Computed values

According to PBEsol+DMFT, the vanadium molybdenum tantalum sulfide VMo2TaS8 (Pmm2, orthorhombic) has a largest screened d-shell local moment in the paramagnetic phase of 0.278 μ_B and an instantaneous d-shell moment (maximum over sites) of 1.796 μ_B. According to vdW-DF3-opt2, intermetallic Ir2RhCoAl4 (R-3m, rhombohedral) has a DOS within ~0.4 eV of EF of 0.375 states/eV per atom. According to PBEsol+DMFT, a neutral C interstitial in V5P3 (P63/mcm) (32-atom cell) has a largest screened d-shell local moment in the paramagnetic phase of 0.302 μ_B and an instantaneous d-shell moment (maximum over sites) of 1.903 μ_B. According to hybrid DFT (HSE06), Sc8As3Te4S (R-3m, rhombohedral) has a DOS within ~0.4 eV of EF of 0.370 states/eV per atom. According to hybrid DFT (HSE06), the (100) surface of MoMn2B4 (Immm) (4.5 Å film) has a calculated bandgap energy of 0.00 eV. At the TM level, an Ag dopant on a Ni site (Ag_Ni) in strontium nickel germanide SrNi2Ge (P63/mmc, hexagonal) (1 in 16) shows a DOS within ~0.4 eV of EF of 0.613 states/eV per atom. According to hybrid DFT (HSE06), a Nb dopant on a Mg site (Nb_Mg) (site 2 of 2) in Mg2SiO4 (magnesium orthosilicate) (P-3m1, trigonal) (1 in 12) has a unit-cell parameter a of 5.974 angstrom, a c-axis lattice parameter of 4.818 angstrom, an average distance from the impurity site to the 6 nearest atoms of 2.223 angstrom and a relative change in mean atomic volume of 2.146 %. According to DFT (PBEsol), the CsAuTe2Se(001) surface (C2/c, monoclinic) (11.4 Å film) has a surface energy γ of 0.15 J/m². According to PBEsol+DMFT, Bi substituting for Te (site 2 of 4) in Mo3VTe8 (Pmm2) (1 in 16) has a largest screened d-shell local moment in the paramagnetic phase of 0.564 μ_B and an instantaneous d-shell moment (maximum over sites) of 1.995 μ_B. At the LDA+SOC level, the (101) surface of FeIn2S4 (I-42m) (4.9 Å film) shows a vacuum work function of 5.34 eV. At the hybrid DFT (HSE06) level, In3Ga2AsNSb3 (P1, triclinic) (remark: doubtful: it includes the strain energy of another functional's geometry) shows a mixing enthalpy with respect to C2 In3Ga2N2Sb3 and C2 In3Ga2As2Sb3 of 4.802 meV atom⁻¹. At the GFN1-xTB (tight binding) level, Ge6Si5C (Pm, monoclinic) shows a DOS within ~0.4 eV of EF of 0.111 states/eV per atom. According to HISS, a P dopant on a N site (P_N) in manganese iron gallium nitride Mn6FeGaN2 (Fm-3m, cubic) (1 in 8) has a total spin moment per cell of 101.1 μ_B and a maximum site-projected spin moment of 3.721 μ_B. At the MS1 level, In3NAsSb (Cm, monoclinic) shows a DOS within ~0.4 eV of EF of 0.126 states/eV per atom. According to DFT-LDA, an Al dopant on a Fe site (Al_Fe) in cubic perovskite strontium ferrate(IV) (Pm-3m, cubic) (1 in 8) has a DOS within ~0.4 eV of EF of 0.251 states/eV per atom, a total spin moment per cell of 24.17 μ_B and a maximum site-projected spin moment of 2.784 μ_B. At the HSE06+D3 level, a 2D slab of Sb2SeTe2 (P21/m, monoclinic) (3 layers) shows an E_vac − E_VBM of 5.07 eV. According to DFT (r2SCAN), neutral Sn on the As site (Sn_As) in CuSnAsS4 (Imma, orthorhombic) (28-atom cell) has an average nearest-neighbor outward relaxation at the defect site of 0.015 angstrom and a maximum atomic displacement in the host lattice of 0.057 angstrom. According to HSEsol, the (10-10) surface of Ti3Ni3GeSi2 (P-62m) (10.5 Å film) has a vacuum work function of 3.64 eV. According to HSE12s+SOC, a (10-10)-oriented surface of rubidium lithium rhodium bromide Rb2LiRhBr6 (P-3m1, trigonal) (18.9 Å film) has an E_vac − E_VBM of 6.51 eV. At the HISS level, a neutral Pt vacancy in FePt3 (P63/mmc) (24-atom cell) (remark: doubtful) shows a total spin moment per cell of 30.36 μ_B. According to hybrid DFT (HSE06), a (11-20)-oriented surface of scandium indium selenide ScInSe2 (R-3m, rhombohedral) (3.9 Å film) has a calculated bandgap energy of 2.63 eV. According to HISS, the (11-20) surface of CaHgO2 (P63/mmc) (3.6 Å film) (remark: doubtful: it includes the strain energy of another functional's geometry) has a surface energy γ of 0.48 J/m². According to BEEF-vdW, neutral La on the Zn site (La_Zn) in intermetallic LaNi4Zn2 (I4/mmm, tetragonal) (28-atom cell) has a DOS within ~0.4 eV of EF of 0.758 states/eV per atom. At the OFR2 level, W3SnS4Se4 (Pm, monoclinic) shows a DOS within ~0.4 eV of EF of 0.223 states/eV per atom.